Simulation summary

one-shot HSE06 on r2SCAN+rVV10 orbitals and geometries predicts that a substrate-free HfO₂ film 7 cation layers thick, cut parallel to the (1̄01) plane of the monoclinic P21/c crystal (uncovered surfaces) (remark: this method missed its lab check; the k-mesh can miss a band edge) has an IP (bulk VBM, average of both sides) of 7.80 eV.
r2SCAN+rVV10 gives a freestanding (010)-oriented ZrO₂ thin film 6 cation layers thick, cut from the ferroelectric orthorhombic Pca2_1 phase (polar axis along c, clean surfaces) (remark: not checked against measurements; the k-mesh can miss a band edge) a mean ionization potential (IP) of the top and bottom surfaces of 7.38 eV, an electron affinity referenced to the mean vacuum level of the two surfaces of 3.26 eV and a calculated energy band gap (counting any surface states) of 4.1 eV.
r2SCAN+rVV10 gives a freestanding (100)-oriented Hf₀.₅Zr₀.₅O₂ thin film 6 cation layers thick, cut from the ferroelectric orthorhombic Pca2_1 phase (polar c axis, alternating Hf/Zr planes, 1 × (O → 2 F) per 26 Å² surface cell on each side) (remark: the same calculation in HSE06 missed its lab check; the k-mesh can miss a band edge) a depth of the bulk valence band maximum below the vacuum level of the positive polar face of 8.12 eV and an ionisation energy from the bulk band edge (polarisation's negative face) of 8.32 eV.
HSE06 on r2SCAN+rVV10 geometries gives a free-standing (0001) film of 6 cation layers cut from wurtzite (P63mc) AlN (2×2 cell, with 3 × (NH2⁻ added on the positive face and H⁺ added on the negative face) per 33 Å² cell) (remark: not checked against measurements; sensitive to the arrangement of H; the k-mesh can miss a band edge) an ionization energy (IE) of the surface toward which the polarization points of 5.51 eV, an ionization energy of the negative polar surface of 3.91 eV, an electron affinity χ of the positively poled surface of 2.39 eV, an electron affinity (negative polarization face) of 0.80 eV and a calculated energy band gap (counting any surface states) of 3.1 eV.